Calculated properties

| Crystal | Space group | Case | Method | Surface energy [J m⁻²] |
|---|---|---|---|---|
| rhombohedral ZnInPS | R3m | (11-20) surface, 16.0 Å thick film | r2SCAN | 0.5 |